the N + Au system (two neutral atoms in free space) (lowest state found, E(AB) − E(A) − E(B)) was studied in scalar-relativistic ωB97M-V (remark: not checked against measurements), where its interaction energy at a separation of 0.5 Å equals 857.6 eV, its interaction energy at a separation of 0.6 Å equals 472.1 eV, its interaction energy at a separation of 0.7 Å equals 264.7 eV, its interaction energy at a separation of 0.8 Å equals 152.1 eV, its interaction energy at a separation of 0.9 Å equals 89.30 eV and its interaction energy at a separation of 1 Å equals 52.78 eV. Within scalar-relativistic Hartree-Fock, the Si + Co system (two neutral atoms in free space) (lowest state found, E(AB) − E(A) − E(B)) (remark: not checked against measurements) is found to have an interaction energy at a separation of 0.5 Å of 756.9 eV, an interaction energy at a separation of 0.6 Å of 438.2 eV, an interaction energy at a separation of 0.7 Å of 264.0 eV, an interaction energy at a separation of 0.8 Å of 156.3 eV, an interaction energy at a separation of 0.9 Å of 94.14 eV and an interaction energy at a separation of 1 Å of 58.83 eV. Within scalar-relativistic LDA, an isolated pair of neutral Ne and Cs atoms (lowest electronic state found, relative to the separate atoms) (remark: not checked against measurements) is found to have an interaction energy at a separation of 3.25 Å of -0.021 eV. Within scalar-relativistic CCSD(T), the Cl + Co system (two neutral atoms in free space) (lowest state found, E(AB) − E(A) − E(B)) (remark: not checked against measurements) is found to have an interaction energy at a separation of 0.5 Å of 881.3 eV, an interaction energy at a separation of 0.6 Å of 504.9 eV, an interaction energy at a separation of 0.7 Å of 278.2 eV, an interaction energy at a separation of 0.8 Å of 156.2 eV, an interaction energy at a separation of 0.9 Å of 92.56 eV and an interaction energy at a separation of 1 Å of 58.10 eV.